[LDA] Co4NiSi10 (space group R-3m), +2.4% biaxial strain in the (10-10) plane, other dimensions held: average nearest-neighbor distance = 2.301 Å, min. Si–1NN distance = 2.287 Å, d_max from Si to its first coordination shell = 2.695 Å
[r2SCAN+rVV10] SnGeSb₂Te₅ (space group No. 160), -3.6% biaxial (0001) strain at constant perpendicular cell length: average nearest-neighbor distance = 2.929 Å, min. Sn–1NN distance = 2.905 Å, d_max from Sn to its first coordination shell = 2.905 Å